Simulation summary

Calculations on the (1-30) surface of Pb6Y2HfSn2Te13 (P-1) with r2SCAN+rVV10 yield a surface formation energy of 0.4 J/m².

Calculations on a (213) slab of CsBa4Ge3 (I4/mcm) with r2SCAN+rVV10 yield a surface formation energy of 0.5 J/m².

Calculations on a (0001) slab of AgIn(CO3)2 (P6_3/m) with r2SCAN+rVV10 yield a surface formation energy of 0.6 J/m².

With r2SCAN meta-GGA, we obtain for a (100) slab of ZrRhGe (F-43m) a surface formation energy of 1.5 J/m².

With r2SCAN+rVV10, we obtain for a (010) slab of LiGdHg6Cd4Te4Se8 (P1) a surface formation energy of 0.3 J/m².

With r2SCAN meta-GGA, we obtain for a (11-23) slab of CuBe3AlO5 (R3m) (remark: may be polar) a surface formation energy of 1.8 J/m².

Calculations on a (310) slab of Ti5N4 (I4/m) with GGA-PBEsol yield a surface formation energy of 1.8 J/m².

With r2SCAN+rVV10, we obtain for a (116) slab of In2AlSb3 (I-4m2) a surface formation energy of 0.6 J/m².